When a shorted capacitor of tetragonal (P4mm) PbZr0.5Ti0.5O3 (001) between Al(001) electrodes (17 cation planes thick, ending in PbO, ordered alloy, fcc Al strained to fit the film, abrupt single-domain model, at the interface that the polarization points toward) is calculated with r2SCAN+rVV10 (remark: not checked against measurements; an electrode reconstructed), the areal density of contacts from the film's O to the electrode's Al is 3.1 per nm², the shortest length of contacts from the film's O to the electrode's Al is 1.85 Å, the mean length of contacts from the film's O to the electrode's Al is 1.85 Å, the areal density of contacts from the film's Pb to the electrode's Al is 6.3 per nm², the shortest length of contacts from the film's Pb to the electrode's Al is 2.79 Å and the mean length of contacts from the film's Pb to the electrode's Al is 2.79 Å.
We ran r2SCAN+rVV10 on a wurtzite Zn0.67Mg0.33O(0001) capacitor with short-circuited Al(111) electrodes (8 cation planes thick, ordered alloy with zigzag chains of the rarer cation, fcc Al strained to fit the film, single domain, at the interface that the polarization points away from) (remark: not checked against measurements; an electrode reconstructed; an interface reacted) and found that its areal density of contacts from the film's O to the electrode's Al is 33.0 per nm², its shortest length of contacts from the film's O to the electrode's Al is 1.80 Å, its mean length of contacts from the film's O to the electrode's Al is 1.83 Å, its areal density of contacts from the film's Zn to the electrode's Al is 14.7 per nm², its shortest length of contacts from the film's Zn to the electrode's Al is 2.56 Å and its mean length of contacts from the film's Zn to the electrode's Al is 2.68 Å.